Computed values

anion dissociation (LuI3⁻ → LuI2 + I⁻, gas phase) / ωB97M-V//ωB97X-D3(BJ) (remark: not checked against measurements) / ΔE_diss(0 K): 2.49 eV
two-atom system of uncharged Ne and Ba in free space, lowest electronic state found, relative to the separated-atom limit / scalar-relativistic LDA (remark: not checked against measurements) / interatomic potential at 2 Å: 1.800 eV / interatomic potential at 2.2 Å: 0.744 eV / interatomic potential at 2.4 Å: 0.304 eV / interatomic potential at 2.6 Å: 0.130 eV / interatomic potential at 2.8 Å: 0.060 eV / interatomic potential at 3 Å: 0.026 eV
F-substituted monolayer MoS2 with 11.5 S atoms per nm² replaced, 1.40 nm² slab cell / HSE06//r2SCAN+rVV10 / change in vacuum level on surface modification, aligned to the potential in the slab interior: -0.50 eV
diamond cubic Si in Fd-3m, #227, substitutional N dopant adjacent to a substitutional B dopant (N_Si–B_Si), charge 0, C3v symmetry, local vibrational mode: the 2nd highest of 2, 2-fold degenerate / RPBE at r2SCAN's lattice / ω_harm (64-site cell, 1 k-point): 641 1/cm